Calculations on a 4-atom Pd cluster on β-Si3N4(10-10) with 4.5 NH2 and 4.5 NH per nm² (unreacted on the surface) with DFT-PBEsol (remark: the same calculation in r2SCAN+rVV10 missed its lab check; the flat form isn't level) yield a ΔE(upright or heaped − flat-lying) of -0.13 eV.
Calculations on Nb4/Cu(100) (unreacted on the surface) with RPBE (remark: the same calculation in r2SCAN+rVV10 missed its lab check) yield a ΔE(upright or heaped − flat-lying) of 1.49 eV.
Calculations on a 2-atom In cluster on bare C54-TiSi2(001) (unreacted with the surface) with r²SCAN+rVV10 (remark: this method missed its lab check; rests on an intact structure that is metastable against reacting with the surface; the thin slab distorts; the surface is metastable, as it has a lower form) yield a ΔE(upright or heaped − flat-lying) of 1.84 eV.
Calculations on Ta_4 cluster on monolayer MoSe2 (unreacted on the surface) with r²SCAN+rVV10 (remark: this method missed its lab check; rests on an intact structure that is metastable against reacting with the surface; the flat form isn't level) yield a ΔE(upright or heaped − flat-lying) of -1.19 eV.
With rev-vdW-DF2, we obtain for the Mn_n cluster (n = 4) on a clean wurtzite ZnO(10-10) slab (unreacted on the surface) (remark: the same calculation in r2SCAN+rVV10 missed its lab check; rests on an intact structure that is metastable against reacting with the surface; the flat form isn't level) a ΔE(upright or heaped − flat-lying) of -0.04 eV.
Calculations on Nb_4 on the (101) surface of α-cristobalite SiO2 bearing 4.9 F atoms per nm² (unreacted on the surface) with r²SCAN+rVV10 (remark: this method missed its lab check; rests on an intact structure that is metastable against reacting with the surface) yield a ΔE(upright or heaped − flat-lying) of -0.12 eV.
With r²SCAN+rVV10, we obtain for the Bi_6 cluster on α-Al2O3(0001) hydroxylated with 15.3 bridging OH per nm² (unreacted on the surface) (remark: this method missed its lab check; the flat form isn't level) a ΔE(upright or heaped − flat-lying) of -1.58 eV.
Calculations on a 5-atom Fe cluster on bare CoSi2(111), ending in a Si-Co-Si trilayer (unreacted with the surface) with r²SCAN+rVV10 (remark: this method missed its lab check; the flat form isn't level) yield a ΔE(upright or heaped − flat-lying) of 1.79 eV.
Calculations on a cluster of 6 Sb atoms on the 2×1-reconstructed Si(100) surface with one H adsorbed on each dimer atom (unreacted on the surface) with rev-vdW-DF2 (remark: the same calculation in r2SCAN+rVV10 missed its lab check; rests on an intact structure that is metastable against reacting with the surface; the flat form isn't level) yield a ΔE(upright or heaped − flat-lying) of -1.94 eV.
With r²SCAN+rVV10, we obtain for the clean RuAl(110) surface with an adsorbed Ag_5 cluster (unreacted on the surface) (remark: this method missed its lab check; the program warned about an electronic state; the slab's magnetism may be an artefact) a ΔE(upright or heaped − flat-lying) of 0.62 eV.
Calculations on a 5-atom Mn cluster on TiN(111), with a full layer of F in the places of the next N (unreacted with the surface) with r²SCAN+rVV10 (remark: this method missed its lab check; a larger cell may hold a lower, longer shape; rests on an intact structure that is metastable against reacting with the surface; an idealized termination) yield a ΔE(upright or heaped − flat-lying) of -0.85 eV.
Calculations on Pd_6 cluster on monolayer MoTe2 (unreacted on the surface) with DFT-PBEsol (remark: the same calculation in r2SCAN+rVV10 missed its lab check) yield a ΔE(upright or heaped − flat-lying) of 0.21 eV.
With rev-vdW-DF2, we obtain for Re_5 on ML 1T-PtSe2 (unreacted on the surface) (remark: the same calculation in r2SCAN+rVV10 missed its lab check; rests on an intact structure that is metastable against reacting with the surface; the flat form isn't level) a ΔE(upright or heaped − flat-lying) of -1.73 eV.
With HSE06+D3(BJ)//r²SCAN+rVV10, we obtain for an adsorbed Pt 4-mer on clean rutile-type TiO2(110) (unreacted on the surface) (remark: the same calculation in r2SCAN+rVV10 missed its lab check; depends on the slab's thickness) a ΔE(upright or heaped − flat-lying) of -0.08 eV.
With r²SCAN+rVV10, we obtain for a 4-atom Mg cluster on θ-TaN(0001), with a full layer of NH in the places of the next N (unreacted with the surface) (remark: this method missed its lab check; rests on an intact structure that is metastable against reacting with the surface; the program warned about an electronic state; the slab's magnetism may be an artefact; an idealized termination) a ΔE(upright or heaped − flat-lying) of 0.04 eV.
Calculations on Bi_6 on clean β-Mo2N(001) (unreacted on the surface) with r²SCAN+rVV10 (remark: this method missed its lab check; a larger cell may hold a lower, longer shape; the slab's magnetism may be an artefact) yield a ΔE(upright or heaped − flat-lying) of 2.02 eV.